Crystal; Space group; System; Functional; Result
Cs2Rb2K4PdPt3Te8; P1; -; HSE06; calculated bandgap energy 1.48 eV
As₂C₂Nb₃Ti(112̄0) surface; P3m1; d_slab = 4.9 Å; r2SCAN+rVV10; N(E) within ~0.2 eV of E_F 0.478 states/eV per atom
AgGaO₈Se₂; C2/m; -; PBEsol; bulk modulus 45 GPa
Pb4Cd3SeTe6; C2/m; Sn substituting for Pb (next to 2 Se and 4 Te), 8.33% Sn; HSE06; "calculated largest energy gap near the Fermi level 0.357 eV; calculated E_gap (HOMO-LUMO) 0.357 eV"
Ga₃HfRh₄; P4/mmm; V_Ga⁰ (site 3 of 3), supercell size: 32 atoms, reference: pure elements; PBEsol; defect formation enthalpy ΔH_f 1.66 eV
Al₃Sc₂Si₂; C2/m; -; r2SCAN; formation energy from the elements -0.55 eV per atom
BiN₂U₂(101) surface; I4/mmm; d_slab = 7.4 Å; PBEsol; "N(E) within ~0.2 eV of E_F 1.775 states/eV per atom; DOS spin polarization near E_F 92.81 %; largest single-site spin moment (m_max) 1.300 Bohr magnetons"
ordered Al₀.₅In₀.₅Br₃; C2; -; HSE06+D3; ΔH_mix relative to InBr₃ (C2/m) and AlBr₃ (C2/m) 5.719 meV/atom